crystal  space group  case  theory  D(E) averaged from about 0.2 eV below to about 0.2 eV above E_F [states/eV per atom]  mean Fermi velocity ⟨v_F⟩ [10⁵ m/s]
TaS2  R-3m  pressurized to 4 GPa  vdW-DF-cx  0.466  5.608
In2BiS  P4/mmm  -  r²SCAN  0.337  9.528